compound  space group  case  method  remark  result
the reaction MoO2Cl2* + Si* → MoO2Cl* + SiCl* on Mo(110) precovered with 16.9 Si per nm²  -  1.12 nm² cell  harmonic transition-state theory on r2SCAN+rVV10//rev-vdW-DF2  the same calculation in rev-vdW-DF2 missed its lab check on clean surfaces' barriers; the surface itself rearranges  log10 of the backward rate constant in s⁻¹ (300 °C, per site at unit coverages) -0.4
otherwise clean Si(001)-2×1  -  reaction AlCl2* → AlCl* + Cl* (decomposition of an adsorbed fragment; the group's Cl moves to a surface Si atom that is two bonds from its site, and its Al atom bonds to a surface Si atom that is three or more bonds from its site) at the two atoms of one dimer (Si-AlCl2 and Si-Cl), 2.36 nm² cell  r2SCAN+rVV10  the initial surface has a lower form; the surface rearranged as it relaxed  zero-point correction to the reaction energy 0.02 eV
nitrided SiO2 film on the polar 4H-SiC surfaces  -  Si atom (bonded to 1 H at 1.77 Å and 4 C at 1.90 to 1.94 Å; bonded to the added H; 6.5 Å into the 4H-SiC from the interface at the C face (000-1) of 4H-SiC) at interstitial H (charge -1; 7.1 Å into the 4H-SiC from the interface at the C face (000-1) of 4H-SiC) in a stack  hybrid DFT (HSE06)  one small model of the interface  intrinsic-atomic-orbital (IAO) charge of Si (ground state) 1.06 e
Bi(OtBu)3 adsorbed on α-cristobalite SiO2(101) with 4.9 single silanols per nm²  -  non-dissociative adsorption, θ = 0.61 nm⁻²  RPBE-D3//r2SCAN+rVV10  the same calculation in r2SCAN+rVV10 missed its lab check  adsorption energy (negative if bound) -1.48 eV
(Mg, Zr)-codoped w-AlN with Mg on 16.7% and Zr on 16.7% of cation sites  -  (0001) film, in-plane biaxial strain -3%, a single quasi-random Al32Mg8Zr8N48 configuration  DFT (r2SCAN)  the same calculation in r2SCAN+rVV10 missed its lab check  optical permittivity perpendicular to c 4.91; optical permittivity along c 5.12
tetragonal MoSi2  I4/mmm  C11b structure, (010)[100] shear, all other stress components relaxed  DFT (r2SCAN)  past the first instability in r2SCAN  shortest Mo-Si distance (among the unstrained crystal's neighbours, at the highest stress) 2.45 Å; longest Mo-Si distance (among the unstrained crystal's neighbours, at the highest stress) 2.97 Å; shortest Si-Si distance (among the unstrained crystal's neighbours, at the highest stress) 2.44 Å; longest Si-Si distance (among the unstrained crystal's neighbours, at the highest stress) 2.97 Å
HfO2(-111) (monoclinic, hydroxylated, 2.3 terminal OH nm⁻² + 2.3 bridging OH nm⁻²)  -  O atom (in C9H17HfN2O3; bonded to H and O, and to Hf of the surface; donating an H bond to O) of the adsorbed product of the step O-Hf(C5H5)(NMe2)2* + O3 → O-Hf(C5H5)(NMe2)(NMeCH2-OOOH)* (earlier: HfCp(NMe2)3 binds at O-H and loses NMe2 as HNMe2), adsorption density 0.76 nm⁻²  r2SCAN ΔSCF on r2SCAN+rVV10 geometries  its lab check passed, but had no case like this; the product may have lower forms; less sure, as electrons probably drifted into a level that the hole pulls down  core-level O 1s binding energy (from the vacuum level of the adsorbate-free surface, calibrated to one measured line) 538.12 eV; core-level O 1s binding-energy shift (relative to the substrate's own line) 2.91 eV; final-state (screening) part of the O 1s shift (relative to the substrate's own line) 0.63 eV
beta-Si3N4  P63/m  Ta on Si's site, net spin 0 μB at charge -1 and 1 μB at charge -2  hybrid DFT (HSE06)  the spin is unsure  mass-weighted displacement ΔQ between the charge states (-1/-2) 1.88 amu^½ Å; largest displacement of an atom between the charge states (-1/-2) 0.19 Å
the fcc Cu(111) / P63/mmc Al3Ir(11-20) junction  -  listed from the bottom up, matched at 21:2 surface cells, strained by up to 2.6%, close-packed rows parallel  r2SCAN + Landauer transport  this method missed its lab check on sharp joins of pure metals; an idealized interface  specific resistance 4.76 fΩ m²; mean electron reflection probability (incident from the lower Cu) 87.6 %; mean electron reflection probability (incident from the upper Al3Ir) 44.0 %; Landauer conductance per area 0.1383 ×10¹⁵ S/m²
reactant complex (RC) for the ligand-exchange reaction ZrCl4 + Zn(C2H5)2 → Zr(C2H5)Cl3 + Zn(C2H5)Cl in the gas phase  -  2S+1 = 1  ωB97X-D3(BJ)  -  Zn-Cl distance (bond that the reaction forms) 2.72 Å; Zn-Cl Mayer bond order (bond that the reaction forms) 0.18
AlHF2* dissociation to AlF2* + H* on the RhAl(110) surface exposing both Al and Rh  -  -  optB88-vdW//rev-vdW-DF2  the same calculation in rev-vdW-DF2 missed its lab check  activation barrier from the adsorbed reactant 0.04 eV; energy of the transition state relative to the gas-phase reactant -2.52 eV
gas-phase dissociative ionization e⁻ + W(NtBu)2(NMe2)2 → W(NtBu)(NMe2)2⁺ + NtBu + 2 e⁻  -  -  r2SCAN-D4//ωB97X-D3(BJ)  not checked against measurements  thermochemical threshold energy at 0 K 10.86 eV